Q: What does r2SCAN+U give for Li4CrW2SbO12 [P1, No. 1]?
A: The Cr spin moment magnitude (with SOC) is 2.37 Bohr magnetons.

Q: What does r2SCAN meta-GGA give for PmPuO4 [R-3m, No. 166]?
A: The enthalpy of formation is -3.5 eV/atom.